DFT results

underdense amorphous InGaZnO4 of density 5.24 g/cm³, O atom (bonded to 1 In, 1 Ga and 2 Zn; 3.52 Å from the defect) at an O vacancy (charge 0; the missing O was bonded to 1 Ga and 2 Zn; nearest metals Ga at 1.6 Å, Zn at 1.7 Å, Zn at 2.1 Å, Zn at 2.9 Å and Ga at 3.0 Å) / HSE06 on r²SCAN geometries (remark: such values missed their lab check; a learned potential made the glass; includes a lasting rearrangement of the glass) / ¹⁷O quadrupole coupling constant (C_Q) 1.30 MHz